DFT results

- Al2SeSBrCl in Pm, 1 + 1 superlattice: PBEsol+D3 reciprocal of the direction-averaged inverse hole effective mass 1.091 mₑ, median ħω of optical transitions 7.026 eV
- RbScSeS in Pm, 1 + 1 superlattice: HSE (remark: doubtful) reciprocal of the direction-averaged inverse hole effective mass 0.492 mₑ
- ZrO2 in P4_2/nmc: r²SCAN (remark: doubtful) reciprocal of the direction-averaged inverse hole effective mass 1.519 mₑ
- SrMg2P2 in I4/mmm: HSE reciprocal of the direction-averaged inverse hole effective mass 0.467 mₑ
- AlGaSSe2 in Pmm2, 2 + 2 superlattice: GGA-PBEsol reciprocal of the direction-averaged inverse hole effective mass 0.440 mₑ, median ħω of optical transitions 5.642 eV
- SiGeS4 in I-4, 1 + 1 superlattice: rSCAN reciprocal of the direction-averaged inverse hole effective mass 1.191 mₑ
- IrSnSe in P2_1/c: AM05 reciprocal of the direction-averaged inverse hole effective mass 0.324 mₑ
- KZrO3 in C2/m: r²SCAN (remark: doubtful) reciprocal of the direction-averaged inverse hole effective mass 3.077 mₑ
- SbTeSe in C2/m: MVS (remark: doubtful) reciprocal of the direction-averaged inverse hole effective mass 0.233 mₑ
- Sn2Ge2SSe3 in Pm, 4 + 4 superlattice: r2SCAN+rVV10 reciprocal of the direction-averaged inverse hole effective mass 0.318 mₑ
- Ba2Ca2SeSTe2 in Pm, 1 + 1 superlattice: r²SCAN reciprocal of the direction-averaged inverse hole effective mass 0.483 mₑ
- KNaIn2As2 in P2_1/m, 2 + 2 superlattice: GGA-PBEsol (remark: doubtful) reciprocal of the direction-averaged inverse hole effective mass 0.713 mₑ